Simulation summary

With r2SCAN, we obtain for SrTiO2(TeO3) (space group P-1) a ρ of 4.85 g/cm³, a decomposition energy ΔE_d (compound minus competing phases) of 41 meV per atom and an energy of cohesion of 5.41 eV/atom. Calculations on triclinic Mn₄AlW₂SiO₁₂ (space group P1̄) with r2SCAN+U yield a ρ of 6.91 g/cm³. Calculations on orthorhombic CrTiF₇ (space group C222₁) with r2SCAN+U+rVV10 yield a ρ of 3.73 g/cm³. Calculations on monoclinic Ti₅Si₂O (space group C2/m) with r2SCAN yield a ρ of 4.61 g/cm³, a decomposition energy ΔE_d (compound minus competing phases) of 62 meV per atom, an energy of cohesion of 5.66 eV/atom and a density of states at the Fermi energy of 0.56 per eV per atom. Calculations on SnIr2O7 (space group P21/c) with r2SCAN+rVV10 yield a ρ of 9.05 g/cm³, a decomposition energy ΔE_d (compound minus competing phases) of 109 meV per atom and an energy of cohesion of 4.94 eV/atom. Calculations on orthorhombic antimony tetroxide (space group Pna2₁) with r2SCAN yield a ρ of 6.53 g/cm³, a decomposition energy ΔE_d (compound minus competing phases) of -83 meV per atom and an energy of cohesion of 4.24 eV/atom. Experiment gives SbO2 (Pna21) a density of 6.5 g/cm³ (cervantite, typical value for natural mineral). Experiment gives SbO2 (phase not stated) a cohesive energy of 4.1853 eV per atom (0 K). With r2SCAN+U, we obtain for orthorhombic Al₂VO₄ (space group Pbcm) a ρ of 4.18 g/cm³. Calculations on cubic Au₄ZnGa₇ (space group P4̄3m) with r2SCAN yield a ρ of 9.84 g/cm³, a decomposition energy ΔE_d (compound minus competing phases) of -3 meV per atom, an energy of cohesion of 3.13 eV/atom and a density of states at the Fermi energy of 0.29 per eV per atom.